Formula	Space group	System	Functional	Result
Ga<sub>2</sub>O<sub>5</sub>Sn<sub>2</sub>	C2, no. 5	-	r2SCAN+rVV10	formation energy -1.68 eV per atom
AgMoO<sub>5</sub>Sc	C2/m, no. 12	-	r²SCAN	theoretical direct band gap 2.11 eV
Cu<sub>2</sub>Zn	Fm-3m, no. 225	along: 1 0 0	r²SCAN	theoretical tensile strength along a cube axis 17.4 GPa; critical strain at the ideal tensile strength 24 %
FeMn<sub>3</sub>Ti<sub>2</sub>	P6<sub>3</sub>/mmc, no. 194	-	r²SCAN	largest atomic magnetic moment 2.21 μB; net magnetization 0.00 T; absolute spin polarisation at the Fermi level 0.00 %
InPTeZn	Pmn2<sub>1</sub>, no. 31	-	r2SCAN+rVV10	density 5.27 g/cm³; energy above the lowest-energy combination of other phases 1 meV atom⁻¹; atomisation energy per atom 3.04 eV per atom
CsLiGe2	Fd-3m	-	r²SCAN	formation energy -0.32 eV per atom
CoFe<sub>3</sub>Rh<sub>4</sub>	Im-3m, no. 229	-	r²SCAN	largest atomic magnetic moment 3.43 μB; net magnetization 1.79 T; absolute spin polarisation at the Fermi level 73 %; ferromagnetic stabilization energy relative to the lowest competing magnetic order 126 meV per magnetic atom
AlBaNaO<sub>6</sub>W	P4/nmm, no. 129	-	HSE	theoretical direct band gap 4.06 eV